Q: What does PBEsol give for Ti2ZnN (No. 166)?
A: The near-Fermi-level density of states (DOS, window half-width ≈ 0.2 eV) is 0.690 states/eV per atom, the Fermi velocity averaged over the Fermi surface is 2.815 10⁵ m/s, the G_VRH is 77.21 GPa, the VRH Young's modulus is 197.8 GPa, the c11 is 297.5 GPa and the c12 is 52.25 GPa.

Q: What does r²SCAN give for TaAl (No. 11)?
A: The mean distance between the tantalum site and the 12 closest atoms is 2.894 Å.

Q: What does MACE-MPA-0 (machine-learned potential) give for CdHgSTe (No. 160) (-2.4% (10-10) biaxial strain) (remark: without LO-TO splitting)?
A: The highest Γ-point phonon frequency is 264 cm⁻¹.

Q: What does PBEsol give for ZrVAg (No. 129) (2.5 GPa)?
A: The near-Fermi-level density of states (DOS, window half-width ≈ 0.2 eV) is 0.788 states/eV per atom.

Task: estimate the PBEsol result for Na2YBiTe4 (No. 10).
Answer: total (electronic + ionic) dielectric constant 23.4

Q: What does PBEsol give for ZrTiCo2Cu2In2 (P-4m2) (+0.8% biaxial strain in the (110) plane)?
A: The near-Fermi-level density of states (DOS, window half-width ≈ 0.2 eV) is 0.914 states/eV per atom, the E(ε) − E(0) is 0.997 meV atom⁻¹ and the average in-plane stress (tensile positive) is 1.333 GPa.

Task: estimate the SevenNet-l3i5+D3(BJ) (machine-learned potential) result for Cu2HgTiSSe3 (Cm) (+3% shear strain between [001] and [010]) (remark: without LO-TO splitting).
Answer: highest Γ-point phonon frequency 411 cm⁻¹

Task: estimate the PBEsol result for TiIrAuCu (Pmmm).
Answer: enthalpy of formation -0.33 eV atom⁻¹

Q: What does MACE-MPA-0 (machine-learned potential) give for ZrCu2Sn (P63/mmc)?
A: The G_VRH is 38.02 GPa, the VRH Young's modulus is 103.8 GPa, the c11 is 176.6 GPa, the c12 is 135.3 GPa, the c13 is 77.90 GPa and the c33 is 214.6 GPa.

Task: estimate the MACE-MPA-0+D3(BJ) (machine-learned potential) result for InGa3Te3S (P3m1) (remark: without LO-TO splitting).
Answer: highest Γ-point phonon frequency 259 cm⁻¹

Q: What does MACE-MPA-0 (machine-learned potential) give for Mn2FeNi9 (No. 164)?
A: The c44 is 88.24 GPa, the ν (Hill average) is 0.286, the longitudinal wave velocity of the polycrystalline aggregate is 6.290 km s⁻¹, the S-wave velocity of the polycrystalline material is 3.445 km s⁻¹ and the Θ_D (elastic) is 509.2 K.

Task: estimate the PBEsol result for CaCdHf2O6 (No. 44).
Answer: frequency of the lowest Γ-point optical mode (negative values denote imaginary frequencies) 66.14 cm⁻¹, mean electronic dielectric constant ε_∞ 4.848 and polarization-averaged long-wavelength refractive index 2.202

Task: estimate the SCAN+rVV10 result for InGaAsSb (No. 31).
Answer: theoretical band gap 0.00 eV

Q: What does MACE-MPA-0+D3(BJ) (machine-learned potential) give for SnHgZn3S3Te2 (No. 8) (remark: without LO-TO splitting)?
A: The highest Γ-point phonon frequency is 306 cm⁻¹.

Q: What does PET-MAD-S 1.6 (machine-learned potential) give for SrAu4Ag (No. 216)?
A: The G_VRH is 23.77 GPa, the VRH Young's modulus is 65.83 GPa, the c11 is 117.2 GPa, the c12 is 84.02 GPa, the c44 is 30.24 GPa and the ν (Hill average) is 0.385.

Q: What does r²SCAN+rVV10 give for GaAl3BP5 (R3m) (+1% biaxial strain in the (0001) plane)?
A: The E(ε) − E(0) is 2.377 meV atom⁻¹ and the average in-plane stress (tensile positive) is 2.012 GPa.

Task: estimate the MS2 result for In2AlSb3 (No. 119) (remark: doubtful: it includes the strain energy of another functional's geometry).
Answer: enthalpy of formation -0.12 eV atom⁻¹

Task: estimate the MACE-MPA-0+D3(BJ) (machine-learned potential) result for MgSiPSb (No. 24).
Answer: G_VRH 19.04 GPa, VRH Young's modulus 51.92 GPa, ν (Hill average) 0.364, longitudinal wave velocity of the polycrystalline aggregate 5.025 km s⁻¹, S-wave velocity of the polycrystalline material 2.326 km s⁻¹ and Θ_D (elastic) 269.7 K

Task: estimate the HSE06 result for La2CdO2 (No. 139).
Answer: enthalpy of formation -2.45 eV atom⁻¹

Q: What does MS-B86bl give for PdPtAgGa (No. 139) (+2% (001) biaxial strain)?
A: The near-Fermi-level density of states (DOS, window half-width ≈ 0.2 eV) is 0.300 states/eV per atom.

Q: What does r²SCAN give for AgScMnCl6 (No. 149)?
A: The magnetic moment per atom is 0.56 Bohr magnetons per atom.

Q: What does optB88-vdW give for Cs2HgIBr3 (Immm)?
A: The directional harmonic mean hole mass ⟨1/m_h*⟩⁻¹ is 0.435 m_e.

Task: estimate the optB86b-vdW result for NbO2 (niobium dioxide) (No. 194).
Answer: near-Fermi-level density of states (DOS, window half-width ≈ 0.4 eV) 0.672 states/eV per atom

Task: estimate the PET-MAD-S 1.6 (machine-learned potential) result for TaTiW4Mo2 (No. 115).
Answer: enthalpy of formation -0.11 eV atom⁻¹

Q: What does PBEsol give for Hf3ZrTa2Nb2Ge4 (C2)?
A: The V/N is 17.9 Å³ per atom.

Task: estimate the r²SCAN result for CaZn (No. 221).
Answer: electron-phonon resistivity at 300 K 13.9 μΩ·cm

Q: What does HSE06 give for Cd2SnSiSb4 (No. 82)?
A: The theoretical band gap is 0.52 eV.

Q: What does HSE06 give for MgZr3N (No. 47)?
A: The enthalpy of formation is -0.77 eV atom⁻¹.

Q: What does PBEsol give for CaCu2SiS4 (I-42m) (remark: without LO-TO splitting)?
A: The highest Γ-point phonon frequency is 511 cm⁻¹.

Q: What does rVV10 give for Bi2STeCl2 (No. 156)?
A: The effective mass of electrons is 0.71 m_e.

Q: What does PET-OMat-S (machine-learned potential) give for Ta2Al3Co3 (No. 21)?
A: The highest zone-center phonon frequency of the computed cell is 393.6 cm⁻¹.

Task: estimate the PBEsol result for Mn2Sn (I4/mmm).
Answer: frequency of the lowest Γ-point optical mode (negative values denote imaginary frequencies) 177.3 cm⁻¹